First-principles data

Within optB88-vdW on rev-vdW-DF2 geometries, an ordered monolayer of the carboxylic acid C5H10O2 (R-COOH → RCOO* + ½ H2, R = butyl) on adsorbate-free Re(0001) surface (areal density 5.08 nm⁻², 1-molecule supercell) (remark: not checked against measurements; noisy by about 0.05 eV) is found to have a WF of the uncoated surface of 5.25 eV. Within BEEF-vdW on rev-vdW-DF2 geometries, an ordered monolayer of the phosphonic acid C7H9O3P (R-PO(OH)2 → RPO3H* + ½ H2, R = benzyl) on adsorbate-free Mo(110) surface (areal density 3.58 nm⁻², 1-molecule supercell) (remark: this kind of calculation missed its lab check; such changes were mostly too negative) is found to have a Φ_coated − Φ_uncoated of -2.04 eV.